DFT results

Compound; Symmetry; Case; Theory; Result
Y2ScZn6Al6; Fmmm; +1.2% uniaxial strain along [001]; r²SCAN; "maximum distance from Y to its first-shell neighbors 3.409 Å; mean lateral strain ε_lat -0.272 %"
orthorhombic YGe₃ (yttrium germanide); Cmcm; at a pressure of 6 GPa; r²SCAN; "maximum distance from Y to its first-shell neighbors 3.177 Å; volume change -6.288 %"
monoclinic YLuCl₂Br₄; C2; (001) in-plane biaxial strain of -0.75%; HSE06+D3; "maximum distance from Y to its first-shell neighbors 2.791 Å; out-of-plane strain normal to (001) 0.255 %"
orthorhombic YCu₂BiO₂Se₂; Cmm2; at a pressure of 5 GPa; r²SCAN; "maximum distance from Y to its first-shell neighbors 2.261 Å; volume change -4.954 %"